Calculated properties

Crystal	System	Functional	Remark	Initial-state O 1s binding-energy shift (relative to its element's mean in the defect-free film) [eV]	Initial-state O 1s binding-energy shift (relative to the same atom without the defect) [eV]
amorphous InGaZnO_x (In/Ga/Zn molar ratio 3/2/1)	O atom (bonded to 2 In and 1 Ga; 2.75 Å from the defect) at an O vacancy holding two H (charge 0; as two H on metals; the missing O was bonded to 3 In and 1 Ga; nearest metals In at 2.1 Å, Ga at 2.2 Å, In at 2.4 Å, In at 2.4 Å and Ga at 3.7 Å)	r²SCAN	not checked against measurements; a learned potential made the glass; with the core hole its sign may differ	-0.94	-0.31
amorphous In-Ga oxide (In:Ga = 1:5)	O atom (bonded to 3 Ga; 2.98 Å from the defect) at interstitial H (charge -1; as a hydroxyl; nearest metals Ga at 2.4 Å, Ga at 2.7 Å, In at 2.7 Å, Ga at 2.8 Å and In at 3.2 Å)	r²SCAN	not checked against measurements; a learned potential made the glass; it may ionize in a larger cell; metals trap two of the electrons, and in HSE06 such forms are almost never as stable as charge +1; without the cell's charged background, about 0.2 eV higher per unit of positive charge; with the core hole its sign may differ	-0.55	-0.85
amorphous InGaZnO_x (In/Ga/Zn molar ratio 1/3/6)	O atom (bonded to 1 In, 2 Ga and 1 Zn; 3.54 Å from the defect) at interstitial H (charge -1; as H on metal; nearest metals Zn at 1.6 Å, Zn at 1.8 Å, Ga at 2.5 Å, Zn at 3.1 Å and In at 3.2 Å)	r²SCAN	not checked against measurements; a learned potential made the glass; usually not the lowest form at this charge; without the cell's charged background, about 0.2 eV higher per unit of positive charge; with the core hole its sign may differ	0.88	-0.03
amorphous InGaZnO_x (In/Ga/Zn molar ratio 2/3/1)	O atom (bonded to 1 In, 1 Ga and 1 Zn; 2.82 Å from the defect) at an O vacancy holding one H (charge -1; as H on metal; the missing O was bonded to 3 In; nearest metals In at 1.8 Å, In at 2.3 Å, In at 2.5 Å, Zn at 2.9 Å and Ga at 3.0 Å)	r²SCAN	not checked against measurements; a learned potential made the glass; metals trap two of the electrons, and in HSE06 such forms are almost never as stable as charge +1; without the cell's charged background, about 0.2 eV higher per unit of positive charge; with the core hole its sign may differ	-0.14	0.00
amorphous In-Ga mixed oxide with a molar In-to-Ga ratio of 2:1	O atom (bonded to 2 In and 1 Ga; 3.95 Å from the defect) at an O vacancy holding two H (charge 0; as two H on metals; the missing O was bonded to 1 In and 2 Ga; nearest metals Ga at 2.0 Å, Ga at 2.1 Å, In at 2.4 Å, In at 2.9 Å and Ga at 3.6 Å)	r²SCAN	not checked against measurements; a learned potential made the glass; with the core hole its sign may differ	0.01	0.02
amorphous In-Ga mixed oxide with a molar In-to-Ga ratio of 1:2	O atom (bonded to 1 In and 2 Ga; 3.63 Å from the defect) at an O vacancy (charge 0; the missing O was bonded to 1 In and 2 Ga; nearest metals Ga at 1.5 Å, In at 1.5 Å, Ga at 2.5 Å, Ga at 3.3 Å and In at 3.4 Å)	r²SCAN	not checked against measurements; a learned potential made the glass; with the core hole its sign may differ	-0.03	-0.07
amorphous InGaZnO_x (In/Ga/Zn molar ratio 1/4/1)	O atom (bonded to 2 In and 1 Ga; 3.91 Å from the defect) at an O vacancy (charge 0; the missing O was bonded to 3 In and 1 Ga; nearest metals Ga at 1.6 Å, In at 1.8 Å, In at 2.6 Å, In at 2.7 Å and Ga at 3.2 Å)	r²SCAN	not checked against measurements; a learned potential made the glass; with the core hole its sign may differ	-0.51	0.09
amorphous In-Zn mixed oxide with a molar In-to-Zn ratio of 5:1	O atom (bonded to 4 In; 3.35 Å from the defect) at an O vacancy (charge 0; the missing O was bonded to 3 In; nearest metals In at 1.8 Å, In at 1.9 Å, In at 2.2 Å, Zn at 3.4 Å and Zn at 3.5 Å)	r²SCAN	not checked against measurements; a learned potential made the glass; it may ionize in a larger cell; includes a lasting rearrangement of the glass; with the core hole its sign may differ	0.11	-0.14
amorphous InGaZnO4 of low density (4.75 g/cm³)	O atom (bonded to 2 Ga and 1 Zn; 3.58 Å from the defect) at interstitial H (charge +1; as a hydroxyl; nearest metals Ga at 2.4 Å, Zn at 2.6 Å, In at 2.7 Å, Ga at 3.2 Å and Zn at 3.3 Å)	r²SCAN	not checked against measurements; a learned potential made the glass; includes a lasting rearrangement of the glass; without the cell's charged background, about 0.2 eV higher per unit of positive charge; with the core hole its sign may differ	-0.04	-0.28
amorphous Ga-Zn oxide (Ga:Zn = 1:1)	O atom (bonded to 2 Ga and 1 Zn; 3.16 Å from the defect) at an O vacancy with one H 2.5 Å away (charge -1; as H on metal; the missing O was bonded to 1 Ga and 2 Zn; the metals nearest to the vacant site are Ga at 1.6 Å, Zn at 1.7 Å, Zn at 2.2 Å, Ga at 2.9 Å and Ga at 3.3 Å)	r²SCAN	not checked against measurements; a learned potential made the glass; metals trap two of the electrons; without the cell's charged background, about 0.2 eV higher per unit of positive charge; with the core hole its sign may differ	-0.47	-0.13
amorphous In-Zn mixed oxide with a molar In-to-Zn ratio of 1:5	O atom (bonded to 4 Zn; 3.16 Å from the defect) at an O vacancy (charge 0; the missing O was bonded to 4 Zn; nearest metals Zn at 1.6 Å, Zn at 1.7 Å, Zn at 1.8 Å, Zn at 2.0 Å and Zn at 3.4 Å)	r²SCAN	not checked against measurements; a learned potential made the glass; with the core hole its sign may differ	0.44	0.25
amorphous InGaZnO_x (In/Ga/Zn molar ratio 10/1/1)	O atom (bonded to 4 In; 3.48 Å from the defect) at an O vacancy holding one H (charge +1; as H on metal; the missing O was bonded to 2 In and 1 Ga; nearest metals In at 1.8 Å, In at 2.2 Å, Ga at 2.8 Å, In at 3.2 Å and In at 3.6 Å)	r²SCAN	not checked against measurements; a learned potential made the glass; without the cell's charged background, about 0.2 eV higher per unit of positive charge; with the core hole its sign may differ	0.31	0.27
amorphous InGaZnO_x (In/Ga/Zn molar ratio 3/1/1)	O atom (bonded to 3 In and 1 Zn; 3.77 Å from the defect) at an O vacancy (charge 0; the missing O was bonded to 3 In; nearest metals In at 1.7 Å, In at 1.9 Å, In at 2.0 Å, In at 3.6 Å and Zn at 3.7 Å)	r²SCAN	not checked against measurements; a learned potential made the glass; with the core hole its sign may differ	0.24	-0.01
amorphous Ga-Zn mixed oxide with a molar Ga-to-Zn ratio of 5:1	O atom (bonded to 3 Ga; 2.67 Å from the defect) (the higher in shift of 2 such) at an O vacancy holding two H (charge +2; as one H on metal and a hydroxyl; the missing O was bonded to 3 Ga; nearest metals Ga at 1.8 Å, Ga at 1.8 Å, Ga at 2.5 Å, Ga at 3.3 Å and Ga at 3.4 Å)	r²SCAN	not checked against measurements; a learned potential made the glass; without the cell's charged background, about 0.2 eV higher per unit of positive charge; with the core hole its sign may differ	0.47	0.46
amorphous Ga-Zn oxide (Ga:Zn = 1:2)	O atom (bonded to 1 Ga and 2 Zn; 2.97 Å from the defect) at an O vacancy holding one H (charge +1; as H on metal; the missing O was bonded to 1 Ga and 2 Zn; nearest metals Ga at 1.7 Å, Zn at 1.9 Å, Zn at 3.3 Å, Zn at 3.3 Å and Ga at 3.3 Å)	r²SCAN	not checked against measurements; a learned potential made the glass; without the cell's charged background, about 0.2 eV higher per unit of positive charge; with the core hole its sign may differ	-0.61	-0.05
Ga2O3 in the amorphous phase	O atom (bonded to 3 Ga; 2.72 Å from the defect) at an O vacancy holding one H (charge +1; as H on metal; the missing O was bonded to 3 Ga; nearest metals Ga at 1.7 Å, Ga at 1.9 Å, Ga at 2.3 Å, Ga at 3.0 Å and Ga at 3.7 Å)	r²SCAN	not checked against measurements; a learned potential made the glass; without the cell's charged background, about 0.2 eV higher per unit of positive charge; with the core hole its sign may differ	0.38	0.02